DFT results

xieite (iron chromite) by r2SCAN+U -> density 5.54 g/cm³, energy above competing phases 117 meV/atom; vs experimental value: FeCr2O4 (Fd-3m): density = 5.09 g/cm³ (293 K)
Ti2Ag (I4/mmm) by DFT-r2SCAN -> density 6.59 g/cm³, energy above competing phases 22 meV/atom, cohesive energy 4.10 eV/atom, states at Fermi level 0.81 per eV per atom
LiMo2O4 (P-1) by r2SCAN+rVV10 -> density 5.85 g/cm³, energy above competing phases 37 meV/atom, cohesive energy 5.68 eV/atom
V₃Zn₅Al₄ (I4/mmm, #139) by DFT-r2SCAN -> density 5.84 g/cm³, energy above competing phases 3 meV/atom, cohesive energy 3.18 eV/atom, states at Fermi level 0.33 per eV per atom
Ca₂ZnBi₂ (Pmma, #51) by DFT-r2SCAN -> density 6.29 g/cm³, energy above competing phases 32 meV/atom, cohesive energy 2.80 eV/atom, states at Fermi level 0.081 per eV per atom
wolframite-type gallium tantalate (P2/c, #13) by r2SCAN+rVV10 -> density 8.28 g/cm³, energy above competing phases -25 meV/atom, cohesive energy 6.54 eV/atom
rubidium hexafluoroarsenate (R3̄, #148) by DFT-r2SCAN -> density 3.79 g/cm³, energy above competing phases -256 meV/atom, cohesive energy 3.77 eV/atom
Li₂V₅F₁₂ (P312, #149) by DFT-PBE -> density 3.65 g/cm³, energy above competing phases 133 meV/atom, cohesive energy 4.84 eV/atom